Computed values

* CSi₅ (R32, #155), +1% equibiaxial strain in (0001): MS2 calculated band gap 0.6 eV
* ScNi₂Si₃ (I4/mmm, #139): hybrid DFT (HSE06) calculated band gap 0.0 eV